formula, space group, case, theory, remark, result
tetragonal Mg₂CdZnSe₄, I4̄2m, -, LC-ωPBE, -, volume 25.2 Å³ per atom
tetragonal TaVIr₆Al₄, I4/mmm, -, vdW-DF-C09, -, calculated band gap 0.00 eV
cubic RhNiCu₂, Fm3̄m, -, PBEsol+DMFT, -, largest lasting moment of a d shell in the paramagnet 0.495 μB; largest instantaneous moment of a d shell 1.153 μB; mass enhancement of the quasiparticles 1.952
tetragonal sodium cadmium orthophosphate, I4̄, +3% biaxial strain in the (100) plane, r²SCAN+D3(BJ), -, calculated band gap 3.57 eV
tetragonal HfTaNi₂Ge₄, P4mm, -, r²SCAN, -, volume 15.2 Å³ per atom
L12-ordered Ni₃Co, -, +1.6% biaxial strain in the (001) plane, SOGGA, -, volume 10.4 Å³ per atom
post-perovskite magnesium metasilicate, -, +3.38% shear strain between [010] and [100], HISS, -, lowest optical phonon at the zone centre (negative if imaginary) 206.8 cm⁻¹
orthorhombic ordered Ta₁.₅Nb₁.₅S₂, Amm2, -, DFT-LDA, doubtful, density of states within about 0.4 eV of the Fermi level 0.505 states/eV per atom